According to SCAN, trigonal titanium tin oxide Ti3SnO8 (P3m1, trigonal) (remark: doubtful: it includes the strain energy of another functional's geometry) has an energy of mixing from TiO2 and SnO2 in the P63/mmc structure of -10.35 meV/atom.